crystal  method  remark  σ over samples of E(+2/0), each charge state at its most stable site [eV]
an O vacancy in amorphous InGaZnO4 (cooled at 3 K/ps)  HSE06 (relaxed in HSE06)  a learned potential made the glass; not checked against measurements; the RPA puts such levels lower in energy; some of its traps are shallow in r2SCAN, and may ionise in a larger cell  0.18